Simulation summary

At the r2SCAN+rVV10 shifted to the HSE06 gap level, triclinic CeCl6F2 (space group P-1) shows a refractive index for 589 nm light polarised at an angle of 6° to the a-axis of 1.80, a refractive index at 589 nm at 41° to the c axis of 2.38 and a n (λ = 589 nm, E at 49° to b) of 2.65.
At the r2SCAN+rVV10 shifted to the HSE06 gap level, monoclinic MnPtS$_4$ (space group C2/m) shows a refractive index n$_b$ at 589 nm of 4.45, a refractive index for 589 nm light polarised at an angle of 51° to the a-axis of 3.54 and a refractive index at 589 nm at 23° to the c axis of 4.55.
According to r2SCAN+rVV10 shifted to the HSE06 gap, Al2Se5 (space group I4/m) has a n(E ⊥ c) at 589 nm of 3.96 and a refractive index along the c axis at 589 nm of 2.56.
At the r2SCAN+U shifted to the HSE06 gap level, monoclinic Ba$_3$Mn$_2$V$_4$O$_{14}$F$_2$ (space group C2/m) shows a refractive index for 589 nm light polarised at an angle of 35° to the a-axis of 1.97, a refractive index at 589 nm at 18° to the c axis of 2.01 and a refractive index n$_b$ at 589 nm of 2.09.
According to r2SCAN+rVV10 shifted to the HSE06 gap, rhombohedral KScIn$_2$Br$_6$ (space group R$\bar{3}$) has a n(E ⊥ c) at 589 nm of 2.09 and a refractive index along the c axis at 589 nm of 2.10.
At the r2SCAN shifted to the HSE06 gap level, tetragonal Na$_2$InBS$_4$ (space group I$\bar{4}$) shows a n(E ⊥ c) at 589 nm of 2.28 and a refractive index along the c axis at 589 nm of 2.24.
According to r2SCAN shifted to the HSE06 gap, MgMn2S4 (space group P2/m) has a refractive index at 589 nm at 42° to the c axis of 3.01, a refractive index n$_b$ at 589 nm of 3.71 and a refractive index for 589 nm light polarised at an angle of 44° to the a-axis of 3.97.
At the r2SCAN shifted to the HSE06 gap + SOC level, CaPbCdCl6 (space group P-31c) shows a n(E ⊥ c) at 589 nm of 1.94 and a refractive index along the c axis at 589 nm of 1.92.
At the r2SCAN+rVV10 shifted to the HSE06 gap level, Os2OCl8 (space group C2/m) shows a refractive index for 589 nm light polarised at an angle of 29° to the a-axis of 2.64, a refractive index n$_b$ at 589 nm of 2.96 and a refractive index at 589 nm at 36° to the c axis of 3.71.
According to r2SCAN shifted to the HSE06 gap, monoclinic BaNp(PO$_4$)$_2$ (space group C2/c) has a RI at 589 nm (almost normal to the bc plane) of 1.77, a refractive index at 589 nm at 5° to the c axis of 1.80 and a refractive index n$_b$ at 589 nm of 1.81.
At the r2SCAN+rVV10 shifted to the HSE06 gap level, triclinic C$_{10}$H$_7$F$_3$N$_2$O$_2$S (space group P$\bar{1}$) shows a refractive index for 589 nm light polarised at an angle of 7° to the a-axis of 1.57, a n (λ = 589 nm, E at 48° to b) of 1.87 and a refractive index at 589 nm at 26° to the c axis of 2.19.
According to r2SCAN shifted to the HSE06 gap, monoclinic calcium sulphite (space group P2$_1$/m) has a refractive index at 589 nm at 19° to the c axis of 1.73, a refractive index n$_b$ at 589 nm of 1.83 and a refractive index for 589 nm light polarised at an angle of 35° to the a-axis of 1.85.